Compound; Space group; Case; Method; Remark; Specific surface energy [J/m²]
LaAuSn; P63mc; (10-13) surface; DFT (r2SCAN); -; 1.01
LiCaPtSn; F-43m, No. 216; (331) slab; DFT (r2SCAN); -; 0.68
LaTa7W2; P4/nmm, No. 129; (001) slab; DFT (r2SCAN); -; 0.54
Ti2Fe3OsSi2; R3m, No. 160; (01-18) slab, nonmagnetic calculation; DFT (r2SCAN); may be polar; 2.91
ZrGa2; P4/nmm; (112) surface; DFT (r2SCAN); -; 1.34
Ta9O21(AsO4); I-4, No. 82; (211) slab; DFT (r2SCAN); -; 1.41
Ra2Ir; Fm-3m, No. 225; (111) slab; r²SCAN+rVV10; -; 0.45
Hf2PdH2; I4/mmm, No. 139; (103) slab; DFT (r2SCAN); -; 1.58
Mg2CuSb2; I-42d, No. 122; (100) slab; DFT (r2SCAN); -; 0.66
RbYS2; P-3m1, No. 164; (10-11) slab; r²SCAN+rVV10; -; 0.61
LaAuPb; F-43m, No. 216; (111) slab; DFT (r2SCAN); -; 1.06
BaRu2B2; I4/mmm; (001) surface, another cut; DFT (r2SCAN); -; 1.21
CaPtAlSi2; I4mm; (101) surface; DFT (r2SCAN); -; 1.08
SmPdAs; P63mc; (10-12) surface; DFT (r2SCAN); -; 1.07
MgGaCl3; R-3, No. 148; (11-29) slab; r²SCAN+rVV10; perhaps lowered by a distortion; 0.20
NdPaN2Se; Pnnm; (110) surface; DFT (r2SCAN); -; 1.05
CaAu2; Imma, No. 74; (121) slab; r²SCAN+rVV10; -; 0.91
AcNiSi; P4/nmm, No. 129; (001) slab, nonmagnetic calculation; r²SCAN+rVV10; -; 0.48
CaAuSn; F-43m, No. 216; (111) slab; DFT (r2SCAN); -; 0.79
W5Si3; I4/mcm; (110) surface; DFT (r2SCAN); -; 2.44
LaPd2In; Fm-3m, No. 225; (110) slab; DFT-PBE; -; 0.61
rock-salt ScAs; Fm-3m; (100) surface; DFT-PBE; -; 0.65
BaAl4; I4/mmm, No. 139; (101) slab; DFT-PBE; -; 0.82
Ti5SbTe2; I4/mcm, No. 140; (101) slab; DFT (r2SCAN); -; 0.67